crystal; space group; case; functional; remark; result
ordered Ba0.5Ca0.5TiO3; P4mm; on the lattice of BaSrTi2O6; PW91; -; computed smallest direct gap 1.944 eV
Nb2CrN3; Immm; -; DFT-LDA; -; "DOS near EF (about ±0.2 eV) 0.621 states/eV per atom; spin polarisation in the vicinity of the Fermi level 35.34 %; largest on-site spin moment 2.200 Bohr magnetons"
Ta2TiCN2; Pm; -; MACE-MPA-0 (machine-learned potential); -; lowest zone-center optical phonon frequency (negative if imaginary) 96.61 1/cm
PbHgSSe; R3m; at 2 GPa; DFT (PBEsol); -; relative volume variation -2.865 %
BP; P-6m2; -; rev-vdW-DF2; -; "stiffness matrix element C33 27.44 GPa; stiffness matrix element C44 6.33 GPa"
BiTiO3; P4mm; -; DFT-LDA; -; computed Eg 0.0 eV
In3GaN4; Pm; -; DFT-LDA; doubtful: the gap is so narrow that the bands may be crossed or inverted; computed Eg 0.0 eV
Ni3Ga2Sn2; Cm; +2% uniaxial strain along [100]; r2SCAN+rVV10; -; computed Eg 0.0 eV
Sr2HfTiO6; P4/m; -1.5% biaxial strain in the (001) plane; DFT (PBE); -; "mh* (harmonic average over directions) 1.258 m_e; E(ε) − E(0) 5.839 meV/atom; half-trace of the in-plane stress tensor (compression negative) -4.597 GPa"
Tl2ZnCl4; P21; -; PET-OMat-S (machine-learned potential); -; "Voigt–Reuss–Hill shear modulus 3.61 GPa; isotropic Young's modulus in the Voigt–Reuss–Hill (VRH) scheme 9.47 GPa; polycrystalline Poisson's ratio ν (Hill average) 0.311; longitudinal wave speed cL in a polycrystal 1.709 km/s; isotropic aggregate VS 0.894 km/s; Debye temperature ΘD from the average sound velocity 93.44 K"
CSi2; Imma; -; DFT-LDA; -; E_f 0.4 eV atom⁻¹
YSc2N3; P2_1/m; -; SevenNet-l3i5 (machine-learned potential); -; "isotropic aggregate VS 5.004 km/s; Debye temperature ΘD from the average sound velocity 707.5 K"